1. Rh$_{6}$Sc$_{2}$B (space group #225), lattice parameters set to Ti$_{2}$Rh$_{6}$B values: HSE calculated band gap 0.00 eV
2. La$_{3}$Te$_{2}$S (space group #164): HISS calculated band gap 0.00 eV
3. Al$_{3}$NiPtRh (space group #156), under biaxial strain of -4.5% in the (0001) plane, other dimensions fixed: HISS calculated band gap 0.00 eV
4. PbHgCu$_{2}$S$_{4}$ (space group #121), under biaxial strain of +1% in the (001) plane: r²SCAN volume 22.3 Å³ per atom
5. Sc3BiSeTe5 (space group Cm), +2% biaxial strain in the (100) plane, other dimensions held: r²SCAN+rVV10 calculated smallest direct gap 0.992 eV
6. NbCsCl$_{6}$ (space group #166): r²SCAN electron effective mass 1.23 electron masses
7. Co$_{3}$Ni (space group #47): GGA-PBEsol density of states within about 0.2 eV of the Fermi level 1.097 states/eV per atom, mean Fermi velocity 2.899 10⁵ m/s, spin polarisation near the Fermi level -72.88 %, shear modulus (Hill average) 111.8 GPa, Young's modulus (Hill average) 290.4 GPa, largest spin moment on one atom 1.679 μB
8. AsSe (space group #166): HSE calculated band gap 0.00 eV; vs lab value: AsSe (amorphous): optical gap 1.55 eV (298 K, photon energy where absorption coefficient is about 8 cm-1, optical transmission)
9. SrTe (space group P63/mmc), at 1.5 GPa: r²SCAN volume 36.7 Å³ per atom
10. Al$_{4}$CuNi$_{2}$Co (space group #47): SevenNet-l3i5 (machine-learned potential) (remark: without LO-TO splitting) highest zone-center phonon 350 cm⁻¹
11. PtRh$_{2}$ (space group #71): r²SCAN density of states within about 0.2 eV of the Fermi level 1.557 states/eV per atom, mean Fermi velocity 4.102 10⁵ m/s, Drude plasma energy (mean over directions) 8.898 eV, resistivity times mean free path, ρλ (mean over directions) 3.463 10⁻¹⁶ Ω m²
12. InCsS$_{2}$ (space group #15), lattice parameters set to CsGaS$_{2}$ values: r²SCAN mean distance to the nearest neighbour 2.728 Å, mean distance from the In site to its 4 nearest neighbours 2.462 Å
13. anatase-type TaNO, under biaxial strain of -4.5% in the (001) plane, other dimensions fixed: GGA-PBEsol lowest optical phonon at the zone centre (negative if imaginary) -123.1 cm⁻¹
14. PdKCsO$_{2}$ (space group #12): HSE lowest optical phonon at the zone centre (negative if imaginary) 50.35 cm⁻¹
15. Mg$_{2}$BN$_{2}$Br (space group #15), under 2 GPa: r²SCAN calculated band gap 4.07 eV
16. Sc$_{2}$C (space group #227): GGA-PBEsol (remark: doubtful) electron-phonon coupling constant λ 0.239, electrons' mean free path at 300 K 4.266 nm
17. Cd$_{3}$Ca (space group #221): PET-OMat-S (machine-learned potential) volume 25.7 Å³ per atom
18. GaScAg$_{2}$Se$_{4}$ (space group #82): r²SCAN (remark: without LO-TO splitting) highest zone-center phonon 277 cm⁻¹
19. PdV$_{5}$ (space group #65), -2.25% uniaxial strain parallel to [001]: MS-B86bl volume 13.4 Å³ per atom
20. Lu$_{2}$LiO$_{3}$H (space group #71): r²SCAN volume 9.7 Å³ per atom
21. ordered Zr$_{0.5}$Ti$_{0.5}$Te$_{2}$ (space group #12): HSE06+D3(BJ) volume 26.2 Å³ per atom
22. RuZrSe (space group #216): HSE volume 18.4 Å³ per atom
23. Mo$_{2}$W (space group #2), under biaxial strain of -3% in the (010) plane: r²SCAN lattice constant a 2.658 Å, lattice constant b 5.359 Å, lattice constant c 6.664 Å, density 13.66 g/cm³, mean distance to the nearest neighbour 2.658 Å, shortest distance from Mo to its first shell of neighbours 2.658 Å
24. stannite-type SnCdCu$_{2}$Se$_{4}$: SevenNet-l3i5 (machine-learned potential) lowest optical phonon at the zone centre (negative if imaginary) 45.33 cm⁻¹